First-principles data

- AlTa2C (P63/mmc), vacancy-mediated migration of Sb, on Al's site, paired with a vacancy of Al: r2SCAN magnetic moment of Sb at the transition state 0 μB, saddle-point relaxation volume 3.9 Å3, nearest antimony-tantalum distance at the transition state 2.82 Å, nearest antimony-aluminum distance at the transition state 2.92 Å
- pentatitanium trisilicide (P63/mcm), Sb-for-Ti substitution (Sb_Ti), the lowest of the inequivalent sites: r2SCAN Sb site moment, m(Sb) 0 μB, Ω_rel 4.9 Å3, closest Sb-Si contact 2.69 Å, closest Sb-Ti contact 3.05 Å